Calculated properties

Q: What does PET-OMAD-S (machine-learned potential) give for In5Bi3 (No. 140) (-3% axial strain in the [110] direction)?
A: The volume per atom is 27.9 Å³ per atom.